Task: estimate the PBEsol result for Al substituting for Ge in TaGe2 (space group P3212) (1 in 18).
Answer: lattice parameter a 4.934 Å, c 6.759 Å, average distance from the dopant site to its 10 nearest neighbors 2.772 Å and relative variation of the volume per atom -0.066 %

Task: estimate the PBE result for the (010) surface of Cd3HgS2Se2 (space group Cm) (8.6 Å film).
Answer: electron affinity (EA) 4.44 eV

Q: What does PBEsol give for the (11-20) face of rhombohedral Ga2Al3As4Sb (space group R3m, no. 160) (film 8.2 angstroms in thickness)?
A: The γ_surf is 0.66 J/m2.

Q: What does r2SCAN give for the (010) surface of TiIrSi2 (space group P21/m) (4.0 Å film) (remark: doubtful: it includes the strain energy of another functional's geometry)?
A: The γ_surf is 1.47 J/m2.

Q: What does LDA give for the (11-20) face of hexagonal ZrMoN2 (space group P-6m2, no. 187) (film 8.8 angstroms in thickness) (remark: doubtful: it includes the strain energy of another functional's geometry)?
A: The γ_surf is 2.61 J/m2.

Task: estimate the LDA result for a thin (11-20)-oriented layer of CaMg2Bi2 (with a thickness of about 10 Å).
Answer: ionization potential (IP) 4.37 eV

Task: estimate the PBEsol result for the (10-10) face of hexagonal Ge3Si (space group P6_3mc, no. 186) (3.4 Å film with H-terminated surfaces).
Answer: excess energy per unit surface area vs. the bulk and free H2 molecules 0.252 J/m2

Q: What does PET-OMAD-S (machine-learned potential) give for rhombohedral Cd8Se4Te3S (space group R3m, no. 160)?
A: The B0 is 47 GPa.